Calculated properties

Ga2In2Tl2Te9 (P-4), temperature: 600, bands: hse06, carriers: electrons, doping: 19
functional: perturbation theory (r2SCAN)
electronic relative permittivity εel provided to AMSET: 11.8

AgCuInGaTe4 (I-4)
functional: perturbation theory (r2SCAN)
electronic relative permittivity εel provided to AMSET: 10.9

MgAs4 (P4_12_12), temperature: 900, bands: hse06, carriers: electrons, doping: 19
functional: perturbation theory (r2SCAN)
electronic relative permittivity εel provided to AMSET: 11.4

AuNa2P (C2/c)
functional: perturbation theory (r2SCAN)
electronic relative permittivity εel provided to AMSET: 7.2